Within r2SCAN+rVV10, LaNa₃Pu₂Te₆ [C2/m] is found to have a shortest Pu–Te bond length of 3.15 Å, a shortest La–Te bond length of 3.21 Å and a shortest Na–Te bond length of 3.21 Å.